First-principles data

m-ZrO2, Os atom occupying a Zr lattice site, net spin moment: 1 μB for charge -3, 0 μB for charge -4, metastable defect configuration for charge -3
functional: HSE06
remark: one charge is never the lowest (negative U); the host also self-traps holes; such energies were too low in their lab check
vertical transition energy for radiative hole capture, initial charge state -4: 3.25 eV
vertical photoionisation energy for hole release from charge state -3: 5.03 eV